Simulation summary

At the LAK on r2SCAN geometries level, an In atom (bonded to 5 O at 2.07 to 2.22 Å) in low-density non-crystalline InGaZnO4 (mass density 5.53 g/cm³) (pristine structure from quench run 3) (remark: such values missed their lab check, which had only other elements; a learned potential made the glass) shows a nuclear quadrupole interaction constant C_Q(¹¹⁵In) of -118 MHz.
According to LAK on r2SCAN geometries, an In atom (bonded to 5 O; 2.61 Å from the defect) at an O vacancy (charge +2; the missing O was bonded to 3 In; nearest metals In at 2.2 Å, In at 2.4 Å, In at 2.6 Å, In at 3.2 Å and In at 3.6 Å) in am-In2O3 (remark: such values missed their lab check, which had only other elements; a learned potential made the glass) has a nuclear quadrupole interaction constant C_Q(¹¹⁵In) of 355 MHz.
At the DFT (r2SCAN) level, an In atom (bonded to 5 O at 2.06 to 2.26 Å) in amorphous oxide with a metal composition of In:Ga:Zn = 3:1:2 (pristine structure from quench run 6) (remark: such values missed their lab check, which had only other elements; a learned potential made the glass) shows a nuclear quadrupole interaction constant C_Q(¹¹⁵In) of -330 MHz and an EFG asymmetry parameter η of 0.23.
According to DFT (r2SCAN), an In atom (bonded to 6 O; 2.53 Å from the defect) at interstitial H (charge -1; as a hydroxyl; nearest metals Ga at 2.3 Å, In at 2.5 Å, In at 2.7 Å, In at 2.9 Å and Zn at 3.2 Å) in amorphous In-Ga-Zn oxide (In:Ga:Zn = 2:2:1) (remark: such values missed their lab check, which had only other elements; a learned potential made the glass; metals trap two of the electrons, and in HSE06 such forms are almost never as stable as charge +1) has a nuclear quadrupole interaction constant C_Q(¹¹⁵In) of -255 MHz and an EFG asymmetry parameter η of 0.22.
At the DFT (r2SCAN) level, an In atom (bonded to 5 O; 2.85 Å from the defect) at interstitial H (charge -1; as a hydroxyl; nearest metals In at 2.5 Å, In at 2.8 Å, In at 2.8 Å, Ga at 2.8 Å and Zn at 2.9 Å) in amorphous In-Ga-Zn oxide (In:Ga:Zn = 10:1:1) (remark: such values missed their lab check, which had only other elements; a learned potential made the glass; it may ionize in a larger cell; metals trap two of the electrons, and in HSE06 such forms are almost never as stable as charge +1; includes a lasting rearrangement of the glass) shows a nuclear quadrupole interaction constant C_Q(¹¹⁵In) of 256 MHz and an EFG asymmetry parameter η of 0.48.
At the DFT (r2SCAN) level, an In atom (bonded to 5 O; 3.99 Å from the defect) at an O vacancy (charge 0; the missing O was bonded to 1 In, 1 Ga and 1 Zn; nearest metals Ga at 1.4 Å, Zn at 1.6 Å, In at 2.4 Å, Ga at 3.1 Å and In at 3.4 Å) in amorphous oxide with a metal composition of In:Ga:Zn = 1:3:2 (remark: such values missed their lab check, which had only other elements; a learned potential made the glass) shows a nuclear quadrupole interaction constant C_Q(¹¹⁵In) of 192 MHz and an EFG asymmetry parameter η of 0.81.
According to HSE06 on r2SCAN geometries, an In atom (bonded to 5 O; 3.95 Å from the defect) at interstitial H (charge -1; as H on metal; nearest metals In at 1.8 Å, In at 2.1 Å, In at 3.1 Å, In at 3.5 Å and In at 3.7 Å) in amorphous indium gallium oxide with an atomic In:Ga ratio of 3:1 (remark: such values missed their lab check, which had only other elements; a learned potential made the glass; usually not the lowest form at this charge) has a nuclear quadrupole interaction constant C_Q(¹¹⁵In) of 251 MHz.
According to HSE06 on r2SCAN geometries, an In atom (bonded to 5 O; 2.73 Å from the defect) at an O vacancy holding two H (charge +2; as one H on metal and a hydroxyl; the missing O was bonded to 3 In and 1 Zn; nearest metals Zn at 1.9 Å, In at 2.2 Å, In at 2.2 Å, In at 2.7 Å and Zn at 3.3 Å) in amorphous In-Zn oxide (In:Zn = 1:1) (remark: such values missed their lab check, which had only other elements; a learned potential made the glass; the structure isn't a minimum in HSE06) has a nuclear quadrupole interaction constant C_Q(¹¹⁵In) of -275 MHz.
At the DFT (r2SCAN) level, an In atom (bonded to 5 O and 1 H; to 6 O without the defect; 1.96 Å from the defect) at an O vacancy holding two H (charge 0; as two H on metals; the missing O was bonded to 1 In and 3 Zn; nearest metals Zn at 2.1 Å, Zn at 2.1 Å, Zn at 2.3 Å, In at 2.3 Å and Zn at 3.2 Å) in amorphous indium zinc oxide with an atomic In:Zn ratio of 1:3 (remark: such values missed their lab check, which had only other elements; a learned potential made the glass) shows a nuclear quadrupole interaction constant C_Q(¹¹⁵In) of 135 MHz and an EFG asymmetry parameter η of 0.78.
At the HSE06 on r2SCAN geometries level, an In atom (bonded to 6 O; 3.85 Å from the defect) at interstitial H (charge -1; as H on metal; nearest metals Zn at 1.6 Å, In at 2.0 Å, In at 2.4 Å, Zn at 2.8 Å and Ga at 3.7 Å) in amorphous In-Ga-Zn oxide (In:Ga:Zn = 2:1:1) (remark: such values missed their lab check, which had only other elements; a learned potential made the glass; usually not the lowest form at this charge; includes a lasting rearrangement of the glass) shows a nuclear quadrupole interaction constant C_Q(¹¹⁵In) of -171 MHz.
At the HSE06 on r2SCAN geometries level, an In atom (bonded to 4 O and 1 H; to 5 O without the defect; 2.00 Å from the defect) at an O vacancy holding one H (charge +1; as H on metal; the missing O was bonded to 1 In, 1 Ga and 1 Zn; nearest metals Ga at 1.8 Å, In at 2.1 Å, Zn at 2.4 Å, In at 3.2 Å and Zn at 3.3 Å) in amorphous oxide with a metal composition of In:Ga:Zn = 4:2:3 (remark: such values missed their lab check, which had only other elements; a learned potential made the glass) shows a nuclear quadrupole interaction constant C_Q(¹¹⁵In) of 129 MHz.
According to DFT (r2SCAN), an In atom (bonded to 6 O; 3.69 Å from the defect) at an O vacancy holding one H (charge +1; as H on metal; the missing O was bonded to 3 In; nearest metals In at 2.0 Å, In at 2.1 Å, In at 2.2 Å, In at 3.2 Å and Ga at 3.6 Å) in amorphous In-Ga-Zn oxide (In:Ga:Zn = 3:1:1) (remark: such values missed their lab check, which had only other elements; a learned potential made the glass) has a nuclear quadrupole interaction constant C_Q(¹¹⁵In) of -287 MHz and an EFG asymmetry parameter η of 0.31.
At the HSE06 on r2SCAN geometries level, an In atom (neighbours O at 2.16, 2.20, 2.24, 2.24 and 2.27 Å; H at 1.90 Å; nearest metal In at 3.27 Å; 1.9 Å from the defect) at an O vacancy holding two H (charge +2; as one H on metal and a hydroxyl; the missing O was bonded to 4 In; nearest metals In at 2.1 Å, In at 2.2 Å, In at 2.3 Å, In at 2.6 Å and In at 3.6 Å) in amorphous indium gallium oxide with an atomic In:Ga ratio of 2:1 (remark: such values missed their lab check, which had only other elements; a learned potential made the glass) shows a nuclear quadrupole interaction constant C_Q(¹¹⁵In) of 81 MHz and an EFG asymmetry parameter η of 0.49.
At the LAK on r2SCAN geometries level, an In atom (bonded to 6 O; 2.66 Å from the defect) at an O vacancy holding one H (charge -1; as H on metal; the missing O was bonded to 2 In and 2 Zn; nearest metals Zn at 1.8 Å, In at 2.0 Å, Zn at 2.3 Å, In at 2.7 Å and In at 3.7 Å) in amorphous oxide with a metal composition of In:Ga:Zn = 5:1:6 (remark: such values missed their lab check, which had only other elements; a learned potential made the glass; it may ionize in a larger cell; metals trap two of the electrons, and in HSE06 such forms are almost never as stable as charge +1) shows a nuclear quadrupole interaction constant C_Q(¹¹⁵In) of 223 MHz.
According to DFT (r2SCAN), an In atom (bonded to 6 O; 3.08 Å from the defect) at interstitial H (charge +1; as a hydroxyl; nearest metals Ga at 2.4 Å, In at 2.7 Å, Ga at 3.0 Å, Ga at 3.0 Å and In at 3.1 Å) in amorphous indium gallium oxide with an atomic In:Ga ratio of 1:1 (remark: such values missed their lab check, which had only other elements; a learned potential made the glass) has a nuclear quadrupole interaction constant C_Q(¹¹⁵In) of 175 MHz and an EFG asymmetry parameter η of 0.89.